First-principles data

When BaB2H6 (space group R3m) is calculated with r2SCAN+rVV10, the 5p orbital population per Ba atom (occupied states) is 6.0, the band center ε_5p − E_VBM of occupied Ba states is -11.84 eV, the 2p orbital population per B atom (occupied states) is 2.9, the band center ε_2p − E_VBM of occupied B states is -2.06 eV, the 1s orbital population per H atom (occupied states) is 1.0 and the band center ε_1s − E_VBM of occupied H states is -3.45 eV.

We ran r2SCAN+rVV10 on K7O2I3 (space group Cmmm) and found that its density of states effective mass for electrons is 0.37 m_e, its conduction band effective density of states Nc at 300 K is 5.7e+18 cm⁻³, its E_CB2 − E_CB1 is 0.62 eV, its hole effective mass is 1.9 m_e, its valence-band density-of-states effective mass is 3.5 m_e and its effective DOS Nv (T = 300 K) is 1.6e+20 cm⁻³.

We ran r2SCAN+rVV10 on Sn3BiAs4 (space group Cmmm) and found that its tin 5s density of states at the Fermi energy per eV per tin atom is 0.15, its tin 5p density of states at the Fermi energy per eV per tin atom is 0.18, its bismuth 6s density of states at the Fermi energy per eV per bismuth atom is 0.058, its bismuth 6p density of states at the Fermi energy per eV per bismuth atom is 0.31, its arsenic 4s density of states at the Fermi energy per eV per arsenic atom is 0.025 and its arsenic 4p density of states at the Fermi energy per eV per arsenic atom is 0.34.

We ran r2SCAN+rVV10 on the 189Os Mössbauer spectrum of C7H5ClO2Os (space group P21/c) and found that its Os IS (vs. 189Ir source) is 0.44 mm/s.